BAl$_{3}$As$_{4}$ (Amm2), Ge substitutional on B (GeB), 1/4 substitution / PBE (remark: doubtful: it includes the strain energy of another functional's geometry) / substitutional energy: -1.08 eV
full-Heusler MnCo$_{2}$Si, (110) slab, thickness t = 5.9 Å / PBEsol / average nearest-neighbor distance: 2.350 Å / distance between the top and bottom atomic planes of the slab: 4.140 Å / separation of the closest pair of atoms: 2.281 Å
AlZrB$_{4}$ (Pmmm), Cd substitutional on Al (CdAl), 25% cadmium, +1% biaxial epitaxial strain on (001), i.e. {10-10} referred to the hexagonal parent cell / PBE / average DOS within approximately ±0.4 eV of the Fermi level: 0.165 states/eV per atom
Cu$_{2}$YGe$_{2}$ (I4/mmm), (100) slab, thickness t = 6.0 Å / PET-OMat-S (machine-learned potential) / surface energy γ: 1.33 J/m^2